The (11-20) surface of MoP (P-6m2) (9.6 Å film) was studied in PBEsol, where its DOS within ~0.2 eV of EF equals 0.898 states/eV per atom.
Within r2SCAN, the (001) surface of rock-salt YN (Fm-3m) (14.7 Å film) is found to have an electron affinity of 2.76 eV.
Within r2SCAN, a (11-20)-oriented surface of NiMnSeTe (P3m1, trigonal) (3.9 Å thick layer) (remark: doubtful: it includes the strain energy of another functional's geometry) is found to have a surface energy γ of 0.22 J m⁻².
Within r2SCAN+D3(BJ), a neutral As vacancy (site 3 of 5) in Ga6PAs5 (P3m1) (36-atom cell, from the pure elements) (remark: doubtful: it includes the strain energy of another functional's geometry) is found to have a defect formation enthalpy ΔHf of 3.75 eV.
A (11-20)-oriented surface of AlIn2NP2 (P3m1, trigonal) (5.8 Å thick layer) was studied in PBEsol, where its theoretical electronic band gap equals 0.65 eV.
Neutral antisite C on the N sublattice in NbHfCN (R3m, rhombohedral) (28-atom supercell, elemental reference states) was studied in PBE, where its defect formation enthalpy ΔHf equals 1.17 eV.
A neutral O vacancy (site 5 of 5) in Zn5Mg3O8 (Amm2, orthorhombic) (32-atom supercell) was studied in HSE06@PBE, where its theoretical maximum bandgap in the neighbourhood of the Fermi energy equals 2.995 eV and its theoretical energy of the lowest unoccupied state relative to the highest occupied state equals 2.995 eV.
Within revPBE, InAl3N4 (Pmmm, orthorhombic) is found to have a theoretical electronic band gap of 2.44 eV.